Computed values

Cu2MgSiTe4 [Amm2, #38]
functional: optB88-vdW
calculated band-gap energy: 0.00 eV

La7O12Y [Pm, #6], at a pressure of 3 GPa
functional: DFT (r2SCAN)
calculated band-gap energy: 2.73 eV

Hf2Si4TiZr [Pm, #6], uniaxial strain ε = -4.5% along [100]
functional: SevenNet-0 (machine-learned potential)
strain-induced change in total energy: 22.82 meV/atom
stress along the uniaxial loading direction (positive for tension): -9.695 GPa

O6Pb2TaTi [P4/mmm, #123]
functional: MACE-MPA-0 (machine-learned potential)
cell volume per atom: 13.3 Å^3/atom